reaction Rh(C2H4)2(Cp)* → Rh(C2H4)(Cp)* + C2H4* on Rh(111) precovered with 1.3 (Cp) per nm², slab cell with a surface area of 1.57 nm² | harmonic transition-state theory on RPBE//rev-vdW-DF2 (remark: any barrier to entering the layer is left out; may be too fast, as any rise to the separated fragments isn't counted) | log10 of the unblocked reaction probability per gas-surface encounter at 300 °C (no blocking by the layer): -15.6
decomposition of surface-bound MoF5 to surface-bound MoF4 and fluorine adatom on Mo(111) | harmonic transition-state theory on rev-vdW-DF2 (remark: this method missed its lab check on barriers; it probably has a faster way to split; no saddle, as the path falls straight to the products; a reactant or product has no intact minimum; further bonds break past the saddle) | log10 of the reactive uptake coefficient per gas-surface collision at T = 300 °C: 0.0
the reaction NH3* → NH2* + H* on Ru(0001) precovered with 2.0 CH2CHCHCH2 per nm², 1.02 nm² cell | harmonic transition-state theory on r2SCAN+rVV10//rev-vdW-DF2 (remark: the same calculation in rev-vdW-DF2 missed its lab check on clean surfaces' barriers; any barrier to entering the layer is left out) | log10 of the unblocked reaction probability per gas-surface encounter at 300 °C (no blocking by the layer): -3.4